Task: estimate the HSE06 result for SmNaO2 (space group Cccm) (remark: 4f levels left out).
Answer: calculated band gap 5.41 eV